Calculated properties

Formula & Space group & Case & Method & Remark & Result \\
\hline
beryllium- and hafnium-codoped wurtzite GaN, with 8.33% and 8.33% of cation sites occupied, respectively & - & fully relaxed, single Ga$_{40}$Be$_4$Hf$_4$N$_{48}$ SQS, single domain & PBEsol & not checked against measurements & e$_{33}$ 0.94 C/m2; e$_{31}$ -0.43 C/m2; e$_{15}$ -0.26 C/m2; e31,f -0.72 C/m2 \\
Pca2_1 ZrO$_2$ (001) slab in vacuum (6 cation layers) & - & polar direction c, 1×2 lateral cell, positive face capped with 2 OH⁻ and negative face with 2 H⁺, 1 Sr atoms on the Zr sublattice and 1 vacant O site per 53 Å² cell, dopants confined to the outermost cation layer of the negative-polarity face & r2SCAN+rVV10 & not checked against measurements & average change in bond vectors upon doping, cation layer 1 counted from the polarization-positive face 0.00 Å; average change in bond vectors upon doping, cation layer 2 counted from the polarization-positive face 0.01 Å; average change in bond vectors upon doping, cation layer 3 counted from the polarization-positive face 0.02 Å; average change in bond vectors upon doping, cation layer 4 counted from the polarization-positive face 0.07 Å; average change in bond vectors upon doping, cation layer 5 counted from the polarization-positive face 0.30 Å; average change in bond vectors upon doping, cation layer 6 counted from the polarization-positive face 0.65 Å \\
beta-Ga$_2$O$_3$ & C2/m, monoclinic & (V$_{\mathrm{O}}$ + Al$_{\mathrm{Ga}}$) complex, 3 Ga around the O site (mean 1.91 Å) and 6 O around the Ga site (mean 2.00 Å), M = 0 μ_B for charge +2, 1 μ_B for charge +1, charge +2 in its metastable form & HSE06 & one charge is never the lowest (negative U); the pair isn't bound at some charges; such values missed their lab check & Franck–Condon relaxation energy in charge state +2 after a vertical transition from charge state +1 1.86 eV \\
adsorbate-free Co(0001) surface & - & ordered monolayer of the phosphonic acid C18H39O3P (R-PO(OH)2 → RPO3H* + ½ H2, R = octadecyl), surface density 4.76 molecules per nm², 1 in each cell & r2SCAN+rVV10 on rev-vdW-DF2 geometries & not checked against measurements; uncertain by about 0.2 μB & spin moment change Δm$_s$ of the FM slab on coating 0.3 μB per molecule \\
(2×1) dimer reconstruction of silicon (100) bearing one chemisorbed hydrogen atom on each dimer atom & - & reaction Si-H* + Zr(MeCp)2Me(OMe) → Si-Zr(MeCp)2(OMe)* + CH4 (ligand exchange on a hydrogen-ended surface), cell area 1.18 nm² & transition-state theory on r2SCAN+rVV10 & not checked against measurements; crowded by its periodic images & log10 of the rate constant (s⁻¹) for reaction from the adsorbed state at 100 °C -3.4; log10 of the rate constant (s⁻¹) for reaction from the adsorbed state at 200 °C 0.1; log10 of the rate constant (s⁻¹) for reaction from the adsorbed state at 300 °C 2.3; log10 of the rate constant (s⁻¹) for reaction from the adsorbed state at 400 °C 3.9 \\
the reaction NiCp(NO)* → Ni(cyclo[CCHCHCHCH])(NO)* + H* on Ni-terminated δ-Ni2Si(100) (axes b < a < c) precovered with 7.6 H per nm² & - & 1.05 nm² cell & rev-vdW-DF2 & this method missed its lab check on clean surfaces' barriers; the barrier may be too high, as the path starts above the reactants' lowest state; the layer rearranges into a higher form than its reference, and a lower one may exist & E$_{TS}$ relative to the gas-phase reactant -0.62 eV; ΔΔE_TS (covered − clean, each vs. gas phase) 1.25 eV \\
P63mc GaN containing 2.7×10²¹ cm⁻³ of Zr_Ga substitutional defects (6.25% of Ga sites) & - & without spin-orbit coupling, periodic arrangement of neutral dopant atoms, undoped bulk r2SCAN cell dimensions & TASK on r2SCAN geometries & not checked against measurements; dopant states pin the Fermi level, so the carrier count is an estimate & magnetic moment per dopant atom 0.42 μ_B; Zr magnetic moment 0.27 μ_B; magnetic moment on the neighbours of Zr -0.05 μ_B \\
α-quartz SiO2(10-10) with 7.6 vicinal silanols per nm², after adsorbing 1.5 HF per nm² & - & 1.31 nm² supercell & r2SCAN+rVV10 & - & vacuum level shift relative to the unmodified surface, referenced to the electrostatic potential deep in the slab 0.03 eV \\
In-Ga-O in the amorphous phase (In:Ga at. ratio 3:1) & - & O atom (of a hydroxyl; neighbours Ga at 2.05 Å (which has 6 O), In at 2.15 Å (6 O); H at 0.973 Å; 0.97 Å from the defect) at interstitial H (charge +1; as a hydroxyl; nearest metals Ga at 2.2 Å, In at 2.6 Å, In at 3.0 Å, Ga at 3.1 Å and In at 3.2 Å), 1 eV broadening applied, energy calibrant: measured ZnO peak & r2SCAN with half a core hole & not checked against measurements; a learned potential made the glass & X-ray absorption cross-section σ at O K-edge peak 1 of 5 1.09 Mb; O K-edge absorption cross section at the 2nd of 5 peaks 1.00 Mb; peak absorption cross section σ$_{peak}$ at the oxygen K edge (3rd peak out of 5) 0.83 Mb; O K-edge NEXAFS peak height (absolute cross section, 4th of 5 peaks) 0.66 Mb; O K-edge NEXAFS peak height (absolute cross section, 5th of 5 peaks) 0.58 Mb \\
A-type La$_2$O$_3$ & - & (Si$_{\mathrm{La}}$ + Ge$_{\mathrm{La}}$) complex, charge -1, spin 1/2, about C1 symmetry, nucleus: La with 7 O at 2.36 to 2.80 Å, 3.41 Å from the atom with the most spin & r2SCAN on HSE06 geometries & this charge is never the stable one; the isotropic part lacks core polarization & ¹³⁹La isotropic hyperfine coupling constant -8.21 MHz; b(¹³⁹La) (A∥ = a$_{iso}$ + 2b) 3.23 MHz \\
Mg1 O1 & - & (Sc$_{\mathrm{Mg}}$ + B$_{\mathrm{Mg}}$) complex, charge -1, spin 1/2, about Cs symmetry, nucleus: Sc with 6 O at 2.05 to 2.41 Å and 1 B at 2.38 Å, part of the defect, 2.38 Å from the atom with the most spin & r2SCAN on HSE06 geometries & - & atomic spin population (Voronoi partitioning) 0.137 electrons \\
bare ruthenium (0001) substrate & - & band of the Ru-C stretch of CH bonded to two C and Ru (mixed with the skeletal bend at CH bonded to two C and Ru; one mode per cell) at the reacting site before the step C5H5* + H* → CpH (earlier: CpH dissociates at a bond to H), 1.0 nm² surface cell & r2SCAN+rVV10 & not checked against measurements & integrated IR absorption intensity per cell, polarised along the surface normal 0.0 km/mol \\
gas-phase dissociative ionization e⁻ + GaMe2(tBu) → GaMe2 + tBu⁺ + 2 e⁻ & - & - & CCSD(T)//ωB97X-D3(BJ) & not checked against measurements & 0 K thermochemical limit for the reaction 9.66 eV \\
CoSi$_2$-on-CoSi$_2$(111) thermal ALD (Si-terminated starting surface, CoH(PF$_3$)$_4$ pulse, then SiHCl$_3$ pulse, then H$_2$ pulse) & - & doses: 10 Pa for 2 s then 100 Pa for 10 s then 100 Pa for 10 s, with 5 s purges & a mean-field microkinetic model on r2SCAN+rVV10//rev-vdW-DF2 (worse than guessing on published processes) & this model missed its lab check; growth from the precursor alone may be false; some by-products' volatility is assumed; no growth of CoSi2; that may be false, as this functional puts deposition too far uphill & net Co loading per cycle at T = 100 °C 0.00 atoms/nm²; net Si loading per cycle at T = 100 °C 0.00 atoms/nm²; net Co loading per cycle at T = 200 °C 0.00 atoms/nm²; net Si loading per cycle at T = 200 °C 0.00 atoms/nm² \\
InGaZnO$_4$ (space group R3m) doped with 3.1×10²¹ cm⁻³ B on 25% of the Zn sites & - & Ga and Zn on separate crystal planes, periodically arranged neutral dopants, cell fixed to the undoped r2SCAN one, site point group m, spin-orbit interaction omitted & LAK on r2SCAN geometries & not checked against measurements; the host is distorted throughout the cell; another form is close in energy, and other methods may prefer it & Fermi energy measured from the bottom of the conduction band 1.868 eV \\
[Fe(C$_2$H$_8$N$_2$)(H$_2$O)$_4$]²⁺(aq) ⇌ [Fe(C$_2$H$_8$N$_2$)(OH)(H$_2$O)$_3$]⁺(aq) + H⁺(aq) & - & ligand, in any protonation state: ethylenediamine & ωB97M-V/SMD//B3LYP-D4 with 12 explicit outer waters & this method missed its lab check; the method's mean absolute error on like measurements is 1.6 log units & −log K$_a$ at 25 °C 8.0; standard free energy of reaction (ΔG°_r, 25 °C) 45.6 kJ mol⁻¹ \\
gas-phase MoO$_2$Cl$_2$ + GeH$_2$ → MoO$_2$(GeH$_2$Cl)Cl insertion intermediate & - & total spin 0, having both the existing and the new bonds & r2SCAN-D4//ωB97X-D3(BJ) & not checked against measurements & ΔH_298 with respect to the isolated reactants -137.2 kJ mol⁻¹ \\
amorphous mixed oxide of indium, gallium and zinc in the atomic proportions 1:1:2 & - & O atom (of those within 4 Å) whose 1s level changes most at an O vacancy (charge +2) & HSE06 ΔSCF on r2SCAN geometries & not checked against measurements; a learned potential made the glass; without the cell's charged background, about 0.2 eV higher per unit of positive charge; some sites aren't minima in HSE06; most sites include a lasting rearrangement of the glass & site-averaged O 1s CLS (35 sites, site BE minus mean O BE in the defect-free film) 0.35 eV; lowest of 35 site-resolved oxygen 1s binding-energy shifts, with the oxygen mean in the defect-free film taken as zero -0.96 eV; ΔBE(O 1s) relative to the O mean in the defect-free film (max of 35 sites) 1.14 eV; ΔBE(O 1s) vs. the defect-free film's O mean, avg. of the 3 sites bonded to 1 Ga + 2 Zn 0.17 eV; ΔBE(O 1s) vs. the defect-free film's O mean, avg. of the 5 sites bonded to 1 Ga + 3 Zn 0.76 eV; ΔBE(O 1s) vs. the defect-free film's O mean, avg. of the 3 sites bonded to 2 In + 2 Zn 0.34 eV \\
near-surface N out-diffusion in Mo(111) & - & initial state: most stable site 2.15–4.3 Å deep, final state: most stable subsurface site down to 2.15 Å, moving atom: the most weakly adsorbed of 5 N per cell (9.7 nm⁻²), others remain adsorbed & rev-vdW-DF2 + harmonic transition-state theory & not checked against measurements; the layer reconstructs the surface, and other reconstructions may be lower; a whole plane shifted sideways, so it may depend on the slab's size; the saddle leads to a state with another adatom moved & decimal logarithm of the rate constant k in reciprocal seconds at 200 °C 2.8; decimal logarithm of the rate constant k in reciprocal seconds at 300 °C 4.6; decimal logarithm of the rate constant k in reciprocal seconds at 400 °C 5.9 \\
polar orthorhombic (Pca21) ZrO$_2$ with N on 3.12% of the anion sites and H on 3.12% of the anion sites & - & stress: 0, cell: Zr$_{32}$O$_{60}$N$_2$H$_2$, polarization switching: homogeneous, path: via tetragonal & LDA & the same calculation in r2SCAN+rVV10 missed its lab check; real films switch at far lower fields & intrinsic coercive field from the maximum slope of the switching path, forward 9.5 MV/cm; homogeneous-switching coercive field from the path's steepest slope, backward 9.5 MV/cm \\
Zn interstitial in a-Nb$_2$O$_5$ & - & q = +2 e, averaged over the simulation cells & r2SCAN & a learned potential made the glass & Bader charge of Zn at the start of migration 1.42 e; total magnetic moment in the initial state of migration 0.0 μ_B; d$_{NN}$(Zn) in the initial state of migration 1.96 Å; host strain energy at the start of the migration path 1.81 eV \\
clean (100) facet of TiC & - & ordered monolayer of the thiol C10H5F17S (R-SH → RS* + ½ H2, R = 1H,1H,2H,2H-perfluorodecyl), surface density 3.57 molecules per nm², 2 in each cell & rev-vdW-DF2 & - & number of tail bonds in the gauche conformation 0 per cell; mean count of surface attachment bonds 3 per molecule; mean bond length between adsorbate S and surface C 1.82 Å; mean bond length between adsorbate S and surface Ti 2.59 Å \\
amorphous Al$_2$O$_3$ film on amorphous In$_3$GaZn$_2$O$_8$ & - & O atom (bonded to 2 Al at 1.77 to 1.87 Å and 1 In at 2.16 Å; 2.4 Å from the defect's centre; 0.6 Å into the amorphous Al2O3 from the interface) at an O vacancy (charge 0; 0.4 Å into the amorphous Al2O3 from the interface) in a stack & HSE06 ΔSCF & atoms' shifts narrowly missed their lab check; one small model of the interface & XPS binding-energy shift of O 1s from the same atom's defect-free value -0.05 eV \\
amorphous mixed oxide of indium, gallium and zinc in the atomic proportions 4:2:3 & - & O atom (bonded to 2 In and 2 Zn; 3.21 Å from the defect) at an O vacancy holding one H (charge -1; as H on metal; the missing O was bonded to 1 In, 1 Ga and 1 Zn; nearest metals Ga at 1.8 Å, Zn at 2.5 Å, In at 2.6 Å, Zn at 3.0 Å and In at 3.5 Å) & r2SCAN & not checked against measurements; a learned potential made the glass; it may ionize in a larger cell; metals trap two of the electrons, and in HSE06 such forms are almost never as stable as charge +1; without the cell's charged background, about 0.2 eV higher per unit of positive charge; with the core hole its sign may differ & initial-state ΔBE(O 1s) vs. the O mean in the defect-free film 0.35 eV; initial-state oxygen 1s core-electron binding energy minus that of the same atom without the defect 0.02 eV \\